Calculated properties

Crystal	System	Functional	Remark	Initial-state O 1s core-level binding energy shift relative to the O average in the defect-free film [eV]	Initial-state chemical shift of the O 1s XPS binding energy from the same atom's defect-free value [eV]
amorphous In-Ga oxide (In:Ga = 1:5)	O atom (bonded to 1 In and 2 Ga; 3.54 Å from the defect) at interstitial H (charge +1; as a hydroxyl; nearest metals Ga at 2.4 Å, Ga at 2.5 Å, In at 2.7 Å, Ga at 2.8 Å and Ga at 3.0 Å)	DFT (r2SCAN)	not checked against measurements; a learned potential made the glass; without the cell's charged background, about 0.2 eV higher per unit of positive charge; with the core hole its sign may differ	0.26	0.25